{"compound": "low-density amorphous InGaZnO4 (4.75 g/cm³)", "system": "Zn atom (bonded to 4 O; 3.02 Å from the defect) at interstitial H (charge -1; as a hydroxyl; nearest metals Ga at 2.3 Å, Zn at 2.5 Å, Ga at 2.7 Å, Ga at 2.8 Å and Zn at 3.0 Å)", "method": "LAK on r2SCAN geometries", "remark": "such values missed their lab check; a learned potential made the glass; it may ionize in a larger cell; metals trap two of the electrons, and in HSE06 such forms are almost never as stable as charge +1; includes a lasting rearrangement of the glass", "quadrupole coupling C_Q of ⁶⁷Zn [MHz]": -28.1}